Simulation summary

| crystal | case | method | remark | loss of lattice thermal conductivity (LTC) at 300 K [%] | additional thermal resistivity at 300 K [m K/kW] |
|---|---|---|---|---|---|
| 4H-silicon carbide | Sc atom occupying a Si lattice site, 4H polytype, quasi-cubic (k) Si site, charge -1, no free-carrier scattering, 1e20 defects/cm³, averaged over directions | r²SCAN + T-matrix and Boltzmann transport | this method missed its lab check on dopants that give free carriers; the defect's scattering is probably a little low | 50 | 2.3 |